Calculated properties

compound  symmetry  system  functional  remark  result
indium gallium zinc oxide  R3m, #160  gold on the indium site, 1 in every 4 substituted  LDA (VWN)  doubtful: the moment doesn't fit the electron count, so bands are partly filled on this k-mesh  net spin moment of the cell 1.626 μB; largest spin moment on one atom 0.699 μB
ScAl2Si  P4/mmm, #123  nickel on the aluminum site, 1 in every 16 substituted  optPBE-vdW  doubtful: it includes the strain energy of another functional's geometry  substitution energy -0.7 eV